Computed values

Task: estimate the RPBE on rescaled rev-vdW-DF2 geometries result for Ru(10-11) with one Ru atom 0.3 Å below the surface replaced by Ga (remark: the same calculation in rev-vdW-DF2 missed its lab check on pure metals).
Answer: substitution energy of Ga for Ru (Ga referenced to gas-phase GaH3 minus 3/2 H2, Ru to solid Ru) -2.46 eV and segregation energy relative to the equivalent site 4.4 Å below the surface (negative if this site is favored) -1.26 eV

Task: estimate the CCSD(T)//ωB97X-D3(BJ) result for the gas-phase dissociative electron attachment e⁻ + InMe2(nBu) → InMe2⁻ + nBu (remark: not checked against measurements).
Answer: thermodynamic threshold energy at 0 K 1.28 eV

Task: estimate the r²SCAN ΔSCF on r²SCAN+rVV10 geometries result for a surface Al atom (bonded to 9 Al, and to O of the adsorbate; 0.1 Å above the adsorbate-free surface's top heavy atom) beside reacted RuO4 (split into O3Ru (on Al) and O (on Al)) on bare Al(111) surface (coverage 0.91 per nm²) (remark: its lab check passed, but had no case like this; other products may be lower).
Answer: BE(Al 2p3/2) relative to the Fermi edge with single-line experimental calibration 73.18 eV, Al 2p3/2 core-level shift with respect to the substrate line 0.53 eV, initial-state contribution to the Al 2p3/2 core-level shift relative to the substrate peak 0.49 eV and Al 2p3/2 final-state shift vs. the substrate line 0.04 eV

Task: estimate the r²SCAN result for P on Ge's site next to P on Si's site in zinc-blende SiGe (F-43m) (an ordered alloy, charge 0, C3v symmetry, atom: the defect's P nearest to Ge, with 3 Ge as neighbours).
Answer: Einstein wavenumber ν̃_E in the stiffest direction with the remaining atoms held fixed 326 cm^-1, Einstein wavenumber along the intermediate principal axis (all other atoms fixed) 326 cm^-1 and Einstein-oscillator wavenumber ν̃_E for one atom vibrating along its axis of smallest force constant in an otherwise rigid lattice 205 cm^-1

Task: estimate the r²SCAN molecular dynamics result for the O PKA in O2 Si1 (α-quartz structure, bonded to 2 Si, 180-atom cell at 0 K, kicked about 3° off [10-10], 28° from pointing at a bonded neighbour, on a line that passes 0.8 Å from the Si atom 1.4 Å ahead, one trajectory after a recoil of 35.7 eV).
Answer: instantaneous KE of the primary recoil (t = 27.77 fs) 3.07 eV, instantaneous KE of the primary recoil (t = 41.25 fs) 0.74 eV, instantaneous KE of the primary recoil (t = 63.06 fs) 0.71 eV, instantaneous KE of the primary recoil (t = 94.01 fs) 0.62 eV, instantaneous KE of the primary recoil (t = 140.12 fs) 0.74 eV and instantaneous KE of the primary recoil (t = 208.23 fs) 0.04 eV

Q: What does r²SCAN+rVV10 give for adsorption structure of BCl3 on bare, non-hydroxylated m-ZrO2(001) (coverage 0.93 per nm², reacted: split into BCl2 (on O and Zr) and Cl (on Zr), 1 B-Cl bond opened) (remark: not checked against measurements; the surface is metastable, as it has a lower form; other products may be lower)?
A: The reactive chemisorption energy, gas-phase reference (negative = exothermic) is -4.60 eV.

Task: estimate the rev-vdW-DF2 result for CH3N(CH2)CH2 on Al/Cu-terminated η2-CuAl(001) (axis setting b < c < a) (remark: this method missed its lab check).
Answer: E_form (ref. CH4(g), NH3(g), H2(g)) 1.75 eV

Task: estimate the HSE result for a Sc–C defect pair (Sc_Si–C_Si) in 4H-SiC (P6_3mc) (in its lowest form at each charge) (remark: not checked against measurements).
Answer: formation energy change ΔE_form at the VBM for defect charge +1 and a -1.5% hydrostatic change in cell volume -14 meV, formation energy change ΔE_form at the VBM for defect charge +1 and a +1.5% hydrostatic change in cell volume 4 meV, change in defect formation energy at -2% biaxial strain in the (001) plane for charge state +1, with the Fermi level at the VBM 62 meV, formation energy at -1% strain under [100] uniaxial stress relative to the unstrained crystal, charge state +1, energetically most favourable orientation, Fermi level at the valence band maximum 29 meV and formation energy at +1% strain under [100] uniaxial stress relative to the unstrained crystal, charge state +1, energetically most favourable orientation, Fermi level at the valence band maximum -6 meV

Task: estimate the TASK result for interstitial H near the interface of nitrided SiO2 on Si0.75Ge0.25(110) strained to Si (5.1 Å into the amorphous SiO2 from interface 2, bonded to 1 O at charge +1, bonded to 1 Si at charge -1) (remark: one site in one model; shallow levels aren't counted; its depth differs with its charge).
Answer: thermodynamically stable charge state for E_F at the Si0.75Ge0.25 valence band maximum 1 e and thermodynamically stable charge state at E_F = E_CBM in Si0.75Ge0.25 -1 e

Task: estimate the rev-vdW-DF2 result for the step Rh(acac)3* → Rh(CH3C(O)CHC(CH2)O)(acac)2* + H* on the (211) face of rhodium precovered by 5.6 O atoms per nm² (1.78 nm² cell, acac: acetylacetonate) (remark: this method missed its lab check on clean surfaces' barriers).
Answer: activation energy from the adsorbed reactant 0.53 eV and transition-state destabilisation relative to the clean surface, both energies referenced to the gas (positive = less stable) 1.47 eV

Task: estimate the RPBE//rev-vdW-DF2 result for Si3H8(ads) → SiH3SiHSiH3(ads) + H(ads) on WSi2(112) (tetragonal, Si termination, F precoverage 14.5 nm⁻²) (1.24 nm² cell) (remark: the surface itself rearranges; the layer rearranges into a lower form than its reference; the layer has a lower arrangement that the search missed; counts from the reactant's rearranged layer; the top may be too high, as its layer is in a higher form than the reactant's; may include a further rebuilding of the surface; the reactant is unbound in this method, so this means little).
Answer: activation energy from the adsorbed reactant 1.46 eV

Q: What does HSE06-D3//r²SCAN+rVV10 give for SiMe3Cl adsorbed on fluorinated MgO(111), with 13.1 bridging F per nm² (coverage 1.09 per nm², intact) (remark: not checked against measurements)?
A: The ΔE_ads (negative means binding) is -0.48 eV.